Computed values

Within HSE06 + spin-orbit coupling, monoclinic GeSiSe3 (space group No. 12) is found to have an undoped electrical conductivity over relaxation time along the best-conducting direction at 900 K of 0.0014 ×10¹⁸ per Ω m s, an undoped electrical conductivity over relaxation time along the second principal axis at 900 K of 0.00033 ×10¹⁸ per Ω m s and an undoped electrical conductivity over relaxation time along the third principal axis at 900 K of 6.2e-05 ×10¹⁸ per Ω m s.
Within r²SCAN, tetragonal AgMg2GaS4 (space group No. 121) (600 K) is found to have a phonon frequency below which 50% of the heat is carried of 36 cm-1 and a phonon frequency below which 90% of the heat is carried of 153 cm-1.